## Cd2AsPO6, sheet
PBE results
remark: doubtful: the cell and its end members may not have kept one structure
mixing enthalpy ΔH$_{mix}$ with respect to CdPO$_{3}$ and CdAsO$_{3}$ in the same 2D structure: -0.062 meV atom⁻¹